Computed values

When CoPt6Ni5 in Cmmm is calculated with GGA-PBEsol, the lowest optical phonon at the zone centre (negative if imaginary) is 83.38 cm⁻¹.

We ran r2SCAN meta-GGA on pyrite platinum pernitride (remark: doubtful: it includes the strain energy of another functional's geometry) and found that its formation energy is 0.37 eV/atom.

We ran MS-B86bl on a Ga_Si center in tetragonal MoZr₂Si₂ in P4/mbm (1/12 substitution) and found that its density of states within about 0.4 eV of the Fermi level is 0.383 states/eV per atom.

When a Va_Pt⁰ center (site 3 of 3) in trigonal ZrPt₃TeSe₇ in P3m1 (supercell size: 36 atoms) is calculated with HSE06+D3(BJ), the density of states within about 0.4 eV of the Fermi level is 0.120 states/eV per atom.

Experimentally, CuH (P63mc) has a = 2.89, c = 4.61 Å (wurtzite, X-ray and neutron diffraction) and a density of 6.39 g/cm³ (wurtzite). We ran GGA-PBEsol on CuH in P63mc and found that its lattice constant a is 2.828 Å, its lattice constant c is 4.500 Å, its density is 6.878 g/cm³, its mean distance to the nearest neighbour is 1.717 Å and its shortest distance between two atoms is 1.717 Å.

We ran GGA-PBEsol on a neutral Ti interstitial in Ti3SiO8 in Cm (36-atom cell) and found that its net spin moment of the cell is 2 μB and its largest spin moment on one atom is 0.524 μB.

When triclinic GaIn₂Zn₂Ge in P1 is calculated with r2SCAN meta-GGA (remark: doubtful: the reference from which the result counts may be unsound), the energy of mixing from ZnInGa and ZnInGe in the C2/m structure is -2.636 meV/atom.

When Ba2Pt6GaGe in R-3m is calculated with r2SCAN meta-GGA, the lattice constant a is 6.732 Å and the lattice constant c is 16.70 Å.

We ran SOGGA on γ-copper molybdate and found that its largest spin moment on one atom is 0.561 μB.

When hexagonal lanthanum lutetium oxide in P6̄m2 is calculated with MACE-MPA-0 (machine-learned potential), the bulk modulus is 93 GPa.

We ran HISS on orthorhombic Pt₄Zr₃Si₄ in Immm and found that its calculated band gap is 0.00 eV.

When tetragonal VZrN₂ in P4/mmm is calculated with r2SCAN meta-GGA, the density of states within about 0.4 eV of the Fermi level is 0.433 states/eV per atom, the spin polarisation near the Fermi level is 54.12 % and the largest spin moment on one atom is 1.913 μB.

When monoclinic Bi₂Au₂AgK₂Fr in C2/m is calculated with GAM, the elastic Debye temperature is 103.0 K.

We ran HSE06 hybrid DFT on the (100) tetragonal AlCd₂AgS₄ surface in I4̄2m (film thickness 14.3 Å) and found that its surface energy is 0.63 J/m2.

When a Pdᵢ⁰ center in tetragonal Pd₁₂Y₃La in P4/mmm (32-atom supercell, elemental reference states) is calculated with PET-MAD-S 1.6 (machine-learned potential), the formation energy is 1.89 eV.

As measured, BaO (NaCl type, Fm-3m) has a formation enthalpy of -553.5 kJ/mol (298 K). When NiAs-type barium oxide in P6₃/mmc is calculated with SCAN+rVV10 (remark: doubtful: it includes the strain energy of another functional's geometry), the formation energy is -2.88 eV/atom.

We ran SCAN+rVV10 on a neutral Cs vacancy in CsPO3 in Pnma (40-atom cell) and found that its net spin moment of the cell is 1 μB and its largest spin moment on one atom is 0.090 μB.

We ran rVV10 on hexagonal uranium sesquinitride and found that its density of states within about 0.4 eV of the Fermi level is 1.202 states/eV per atom, its spin polarisation near the Fermi level is 77.93 % and its largest spin moment on one atom is 1.182 μB.

When trigonal TiHf₂Te₆ in P3̄m1 is calculated with optPBE-vdW, the density of states within about 0.4 eV of the Fermi level is 0.383 states/eV per atom.

We ran DFT-LDA on the (100) orthorhombic Ni₃Co surface in Imm2 (film thickness 3.7 Å) and found that its work function is 4.36 eV.

We ran BLYP on tetragonal Ga₂AgNaTe₄ in I4̄2m (remark: doubtful: the gap is so narrow that the bands may be crossed or inverted) and found that its calculated band gap is 0.09 eV.

We ran r2SCAN meta-GGA on triclinic VNb₃O₁₀ in P1 and found that its volume is 13.5 Å³/atom.

When the (11-20) surface of WMoGe2 in P-6m2 (9.5 Å film) is calculated with r2SCAN meta-GGA, the work function is 4.48 eV.

We ran HSE06 hybrid DFT on the (100) tetragonal CuNiLaSi₂ surface in P4/nmm (film thickness 4.1 Å) and found that its density of states within about 0.2 eV of the Fermi level is 0.294 states/eV per atom.